DFT results

orthorhombic Ag2In (space group Pnma) by DFT (LDA) => average DOS within approximately ±0.4 eV of the Fermi level 0.292 states/eV per atom
211 MAX phase Ta2AlC, Ir_Ta center, 1 in 16 by DFT-HSE06 => average DOS within approximately ±0.4 eV of the Fermi level 0.273 states/eV per atom
orthorhombic ordered Hf0.5Zr0.5Si (space group Amm2), Ga_Si center (next to 4 Hf, 2 Si and 3 Zr), 1 in 12 by DFT-r2SCAN => average DOS within approximately ±0.4 eV of the Fermi level 0.279 states/eV per atom
orthorhombic Cu2ZnSiSe2Te2 (space group Fmm2), Vac_Se (q = 0) center, 32-atom cell, from the pure elements by PET-OMAD-S (machine-learned potential) => formation energy 2.5 eV
Fe2P-type Pt2Ge by DFT (LDA) => atomic volume 15 Å³/atom
trigonal TaSn4S7Se3 (space group P3m1) by HSE06+D3(BJ) => average DOS within approximately ±0.4 eV of the Fermi level 0.140 states/eV per atom
rhombohedral TaNbVC2 (space group R3m), B_C center (next to 3 Ta and 3 V), 1 in 14 by r2SCAN+SOC (remark: doubtful: it includes the strain energy of another functional's geometry) => substitution energy 0.1 eV
cubic CuBC4N4 (space group P-43m), Re_Cu center, 1 in 4 by DFT-HSE06 => calculated maximum gap around the Fermi energy 1.092 eV, calculated energy gap between occupied and unoccupied states 0.291 eV, total magnetization of the cell 2 μ_B, maximum spin magnetic moment on a single atom 0.969 μ_B